formula	symmetry	case	functional	Au quadrupole splitting [mm/s]	Vzz(Au) [×10²¹ V/m²]	EFG asymmetry (Au)
Ca4AgAuN (calcium silver gold nitride)	Cmcm	Mössbauer hyperfine parameters of 197Au	r2SCAN	0.71	6.67	0.13